Crystal; Symmetry; System; Functional; Remark; Result
IrO2; P4_2/mnm; vacancy-mediated palladium diffusion, occupying the Ir lattice site, associated with a missing Ir atom; DFT-r2SCAN; "not checked against measurements; a structure wasn't relaxed in its final electronic state; activation energies built on it missed their lab check"; "migration barrier (along [110]) 4.57 eV; upper bound on the migration barrier (in all three dimensions) 4.62 eV; top of the highest hop in which the guest moves (above the lowest guest-vacancy pair) 3.45 eV"
the reaction N2H4* + O* → NH2NH* + OH* on Ru(10-15) precovered with 8.9 O per nm²; -; 1.35 nm² cell; rev-vdW-DF2; "not checked against measurements; the layer rearranges into a higher form than its reference, and a lower one may exist; the search may have missed a lower arrangement of the layer"; reaction energy (each species adsorbed separately) -0.03 eV
GaN; P63mc; Se on N's site at the threading edge (a-type) dislocation, Burgers vector 1/3⟨11-20⟩, line along [0001], glide plane (1-100), core structure: 5/7 ring, one defect per 10.4 Å of line; DFT-r2SCAN; this method missed its lab check in Si; "binding energy to the dislocation (positive if they attract, Fermi level 1.14 eV above the valence band) 2.25 eV; binding energy to the dislocation (positive if they attract, Fermi level 1.99 eV above the valence band) 2.25 eV"
4H-SiC; P6_3mc; Pt_Si center, 4H polytype, charge +2, on the Si site with 4 C at 1.89 to 1.90 Å, atom: C with 3 Si at 1.91 to 1.92 Å and 1 Pt at 2.00 Å, 2.0 Å from the defect; PBEsol ΔSCF on r2SCAN geometries; "such values missed their lab check; less sure, as charge may have moved towards the hole"; "core-level C 1s binding-energy shift (relative to the same site in the perfect crystal) 1.62 eV; core-level C 1s binding-energy shift (relative to the mean over C's sites in the perfect crystal) 1.64 eV"
unsupported (100) nanosheet comprising 6 cationic layers of orthorhombic Pca21-Hf0.5Zr0.5O2; -; polar axis c, Hf and Zr in alternating planes, 1×2 cell, bare, doped with 2 Lu for Hf and 1 O vacancy per 51 Å² cell, dopants in the outermost cation layer at the face with the lower vacuum level before doping; LDA on r2SCAN+rVV10 geometries; "not checked against measurements; the doped film is only metastable"; "solution energy (taking up bixbyite Lu2O3 and giving off monoclinic HfO2) 0.020 eV per Lu; change on doping in the vacuum-level step (face with the higher vacuum level before doping minus face with the lower vacuum level before doping) 0.64 eV"
sapphire (Al2O3); -; Mo_i center, total magnetic moment 1 μB for q = +1 and 0 μB for q = 0; DFT-r2SCAN; such barriers missed their lab check, and real ones can be far lower; "classical capture barrier from the configuration-coordinate curves (electron capture at charge +1) 0.17 eV; Marcus capture barrier (electron capture at charge +1) 0.16 eV"
aqueous cleavage of the Si-O bond of SiF-O at a corner of the prism Si6O9, on the edge between its two triangles, whose other corners bear H (a cluster model of SiO2) by HF2⁻; -; 3 added explicit waters, c(etchant) = 1 mol/L, along the associative path; ωB97M-V/SMD//B3LYP-D4; this method missed its lab check; "gas-phase electronic part of the Gibbs energy barrier at 25 °C -78.2 kJ/mol; continuum solvation part of the Gibbs energy barrier at 25 °C 49.6 kJ/mol; zero-point part of the Gibbs energy barrier at 25 °C 9.4 kJ/mol; thermal enthalpy part of the Gibbs energy barrier at 25 °C 2.2 kJ/mol; entropic (-TΔS) part of the Gibbs energy barrier at 25 °C 52.2 kJ/mol"
H-passivated Si(001)-(2×1); -; "reaction SiCl4(g) + H* → SiCl3* + HCl(g) (exchange with a surface group; the two bonds swap partners) at a surface Si atom, lateral cell area of 2.36 nm²"; ωB97M-V//r2SCAN+rVV10; not checked against measurements; "adsorption energy before reaction (negative if bound) -0.38 eV; reaction energy (from the separated reactants to the separated products) 0.41 eV; reaction energy (from the separated reactants to the adsorbed products, before desorption) 0.24 eV; desorption energy of the gaseous product 0.17 eV"
bixbyite In2O3; Ia-3; Ga_In–Ga_In pair, lowest-energy structure taken separately for each charge; DFT-HSE06; "the pair may not be bound; not checked against measurements"; "transition level above valence band (+1/0) 0.55 eV; pressure coefficient of the transition level's height above the valence band (+1/0) -16 meV/GPa; pressure coefficient of the transition level's depth below the conduction band (+1/0) 53 meV/GPa"
bare monoclinic WO3(001); -; "band of the Mo-Cl stretch of Cl bonded to Mo (mixed with the W-O stretch of O bonded to Mo and W; one mode per cell) at the reacting site after the step MoO2Cl2 → MoO2Cl* + Cl*, 1.1 nm² cell"; r2SCAN+rVV10; the product may have lower forms; "mean length of the stretching bonds 2.230 Å; Cartesian force constant between the bond's two atoms (along the bond) 18.2 eV/Å²; share of the named motion in the band 69 %"
dried non-crystalline SiO2 with strained, surface-exposed Si and free OH at an areal density of 1.4 nm⁻²; -; "C atom (bonded to 2 H, C and Al; one of 3 alike) of intact adsorbed AlEt3, 0.69 nm⁻² coverage"; PBEsol ΔSCF on r2SCAN+rVV10 geometries; "its lab check passed, but had no case like this; one small patch, and a learned potential made the glass; the surface is metastable, as it has a lower form; at best metastable, as a reacted form is lower"; core-level C 1s binding energy (from the vacuum level of the adsorbate-free surface, calibrated to one measured line) 288.31 eV
solid Co(C12H12) (C12H12 has SMILES c1c[cH-]c(CCc2ccc[cH-]2)c1); -; molecular crystal, space group P-3c1, 18 formula units per primitive cell; rev-vdW-DF2; "this method missed its lab check on differences between like compounds; this functional's sublimation energies depend on the pseudopotentials"; "static sublimation energy (no vibrations) 97.2 kJ/mol; sublimation enthalpy at 298 K (estimated as the static energy minus 2RT) 92.3 kJ/mol; energy to separate the crystal into unrelaxed molecules 98.3 kJ/mol; energy change of a free molecule on relaxing from its shape in the crystal -1.0 kJ/mol"